Computed values

Formula & System & Functional & Remark & Result \\
\hline
decomposition of surface-bound MoO2Br2 to surface-bound MoOBr2 and O on Mo(321) with 7.2 coadsorbed CO per nm² & 1.11 nm² cell & optB88-vdW//rev-vdW-DF2 & the same calculation in rev-vdW-DF2 missed its lab check on clean surfaces' barriers; the layer rearranges into a higher form than its reference, and a lower one may exist & transition-state energy referenced to the vapour-phase reactant -4.01 eV; transition-state energy relative to that on the clean surface, both referenced to the gas phase 2.15 eV \\
reaction N2H4* → 2 NH2* on Ru(10-15) precovered with 1.8 PhEt per nm² & 1.69 nm² cell, PhEt: ethylbenzene & optB88-vdW//rev-vdW-DF2 & the same calculation in rev-vdW-DF2 missed its lab check on clean surfaces' barriers; any barrier to entering the layer is left out & transition-state energy referenced to the vapour-phase reactant -1.12 eV \\